According to PW6B95-D3(BJ)//ωB97X-D3(BJ), the reactant complex of the gas-phase abstraction NbH3Cp2 + NH2 → NbH2Cp2 + NH3 (spin doublet) (remark: not checked against measurements) has an enthalpy at 298 K with respect to the infinitely separated reactants of -15.1 kJ mol⁻¹. At the PW6B95-D3(BJ)//ωB97X-D3(BJ) level, the reactant complex of the gas-phase protolysis Mo(N(CH3)2)4 + CH3CH(CH3)OH → Mo(CH3CH(CH3)O)(N(CH3)2)3 + HN(CH3)2 (total electron spin 0) (remark: not checked against measurements) shows an enthalpy at 298 K with respect to the infinitely separated reactants of -23.1 kJ mol⁻¹. At the PBE0-D3(BJ)//ωB97X-D3(BJ) level, the reactant complex of the gas-phase protolysis SiHCl2OH + H2O → SiCl2(OH)2 + H2 (singlet) (remark: not checked against measurements) shows an enthalpy at 298 K with respect to the infinitely separated reactants of -29.8 kJ mol⁻¹. According to PW6B95-D3(BJ)//ωB97X-D3(BJ), the product complex of the gas-phase ligand exchange Hf(N(CH3)2)4 + SiH2I2 → Hf(N(CH3)2)3I + SiH2IN(CH3)2 (total electron spin 0) (remark: not checked against measurements) has an enthalpy at 298 K with respect to the infinitely separated reactants of -151.6 kJ mol⁻¹. At the r2SCAN-D4//ωB97X-D3(BJ) level, the reactant complex of the gas-phase protolysis Al(CH3O)2(CH3) + CH3OH → Al(CH3O)3 + CH4 (singlet) (remark: not checked against measurements) shows an enthalpy at 298 K with respect to the infinitely separated reactants of -91.1 kJ mol⁻¹. According to ωB97M-V//ωB97X-D3(BJ), the product complex of the gas-phase ligand exchange Ga(C2H5)F2 + Zn(C2H5)2 → Ga(C2H5)2F + Zn(C2H5)F (singlet) (remark: not checked against measurements) has an enthalpy at 298 K with respect to the infinitely separated reactants of -169.1 kJ mol⁻¹. At the r2SCAN-D4//ωB97X-D3(BJ) level, the product complex of the gas-phase ligand exchange WH2Cp2 + BCl3 → WHCp2Cl + BHCl2 (singlet) (remark: not checked against measurements) shows an enthalpy at 298 K with respect to the infinitely separated reactants of -38.8 kJ mol⁻¹. According to PBE0-D3(BJ)//ωB97X-D3(BJ), the reactant complex of the gas-phase silylation Ti(N(CH3)2)4 + SiH2Cl2 → Ti(N(CH3)2)3(SiHCl2) + HN(CH3)2 (total electron spin 0) (remark: not checked against measurements) has an enthalpy at 298 K with respect to the infinitely separated reactants of -27.6 kJ mol⁻¹. According to PW6B95-D3(BJ)//ωB97X-D3(BJ), the product-complex minimum on the gas-phase potential energy surface for the protolysis SiF₂(NH₂)₂ + NH₃ → SiF(NH₂)₃ + HF (total electron spin 0) (remark: not checked against measurements) has an enthalpy at 298 K with respect to the infinitely separated reactants of 49.5 kJ mol⁻¹. At the ωB97M-V//ωB97X-D3(BJ) level, the reactant complex (RC) of the protolysis W(NH₂)₃Cl₃(g) + NH₃(g) → W(NH₂)₄Cl₂(g) + HCl(g) (total electron spin 0) (remark: not checked against measurements) shows an enthalpy at 298 K with respect to the infinitely separated reactants of -36.0 kJ mol⁻¹. At the PBE0-D3(BJ)//ωB97X-D3(BJ) level, the product complex of the gas-phase abstraction Ti(CH3)Cl3 + OH → Ti(CH2)Cl3 + H2O (doublet) (remark: not checked against measurements) shows an enthalpy at 298 K with respect to the infinitely separated reactants of -111.2 kJ mol⁻¹. At the r2SCAN-D4//ωB97X-D3(BJ) level, the complex of TaH₂(CH₃)₃ with SiH₃Cl formed when TaH(CH₃)₃Cl and SiH₄ exchange ligands in the gas phase (total electron spin 0) (remark: not checked against measurements) shows an enthalpy at 298 K with respect to the infinitely separated reactants of 5.9 kJ mol⁻¹. According to PW6B95-D3(BJ)//ωB97X-D3(BJ), an intermediate of the gas-phase ligand exchange Hf(N(CH3)2)4 + AlCl3 → Hf(N(CH3)2)3Cl + Al(N(CH3)2)Cl2 (singlet spin state, old bonds retained alongside the new) (remark: not checked against measurements) has an enthalpy at 298 K with respect to the infinitely separated reactants of -217.1 kJ mol⁻¹. According to r2SCAN-D4//ωB97X-D3(BJ), an intermediate in the gas-phase exchange of ligands between IrCl₃ and SiH(CH₃)₃ to give IrHCl₂ and SiCl(CH₃)₃ (triplet, whose only reacting bonds are the old Ir-Cl and the new Ir-H) (remark: not checked against measurements; strong spin-orbit coupling is left out) has an enthalpy at 298 K with respect to the infinitely separated reactants of -145.7 kJ mol⁻¹. At the PW6B95-D3(BJ)//ωB97X-D3(BJ) level, the product complex of the gas-phase protolysis W((CH3)3CN)2(N(CH3)2)2 + N2H4 → W((CH3)3CN)2(N(CH3)2)(NH2NH) + HN(CH3)2 (total electron spin 0) (remark: not checked against measurements) shows an enthalpy at 298 K with respect to the infinitely separated reactants of -35.4 kJ mol⁻¹. According to PW6B95-D3(BJ)//ωB97X-D3(BJ), the reactant complex of the gas-phase ligand exchange Ga(CH3)3 + Si(CH3)3(N(CH3)2) → Ga(N(CH3)2)(CH3)2 + Si(CH3)4 (total electron spin 0) (remark: not checked against measurements) has an enthalpy at 298 K with respect to the infinitely separated reactants of -69.5 kJ mol⁻¹. According to PW6B95-D3(BJ)//ωB97X-D3(BJ), the reactant complex of the gas-phase protolysis MoCl4 + H2O2 → Mo(OOH)Cl3 + HCl (triplet) (remark: not checked against measurements) has an enthalpy at 298 K with respect to the infinitely separated reactants of -54.0 kJ mol⁻¹. At the r2SCAN-D4//ωB97X-D3(BJ) level, the reactant complex (RC) of the protolysis NbCl₄F(g) + HF(g) → NbCl₃F₂(g) + HCl(g) (total electron spin 0) (remark: not checked against measurements) shows an enthalpy at 298 K with respect to the infinitely separated reactants of -29.3 kJ mol⁻¹. According to PW6B95-D3(BJ)//ωB97X-D3(BJ), the product complex of the gas-phase protolysis Sc(Me-amd)Cp2 + CH3OH → Sc(CH3O)Cp2 + HMe-amd (singlet; HMe-amd: N,N'-dimethylacetamidine, Me-amd: N,N'-dimethylacetamidinate) (remark: not checked against measurements) has an enthalpy at 298 K with respect to the infinitely separated reactants of -83.8 kJ mol⁻¹. At the PBE0-D3(BJ)//ωB97X-D3(BJ) level, the IrCl₃···HN(CH₃)₂ reactant complex on the gas-phase protonolysis pathway to Ir(N(CH₃)₂)Cl₂ + HCl (total spin 1) (remark: not checked against measurements; strong spin-orbit coupling is left out) shows an enthalpy at 298 K with respect to the infinitely separated reactants of -190.9 kJ mol⁻¹. At the r2SCAN-D4//ωB97X-D3(BJ) level, an intermediate of the gas-phase ligand exchange Ta(N(CH3)2)5 + SiH2Cl2 → TaH(N(CH3)2)4 + SiHCl2N(CH3)2 (singlet, with both the old and the new bonds) (remark: not checked against measurements) shows an enthalpy at 298 K with respect to the infinitely separated reactants of -18.3 kJ mol⁻¹. At the r2SCAN-D4//ωB97X-D3(BJ) level, the product complex of the gas-phase reaction Ta(N(CH3)2)5 + SiH3OH → Ta(N(CH3)2)4(OSiH3) + HN(CH3)2 (singlet; second reactant: a molecular model of a lone silanol, in its smallest model; surface modeled: silica) (remark: not checked against measurements) shows an enthalpy at 298 K with respect to the infinitely separated reactants of -132.9 kJ mol⁻¹. According to PW6B95-D3(BJ)//ωB97X-D3(BJ), the reactant complex (RC) of the protolysis PtCl₂(CO)₂(g) + CH₃SH(g) → Pt(CH₃S)Cl(CO)₂(g) + HCl(g) (total electron spin 0) (remark: not checked against measurements) has an enthalpy at 298 K with respect to the infinitely separated reactants of -22.2 kJ mol⁻¹. At the r2SCAN-D4//ωB97X-D3(BJ) level, the product complex of the gas-phase silylation MoHCp(CO)3 + SiH4 → MoH(SiH3)(CO)3 + CpH (total electron spin 0) (remark: not checked against measurements) shows an enthalpy at 298 K with respect to the infinitely separated reactants of 64.3 kJ mol⁻¹.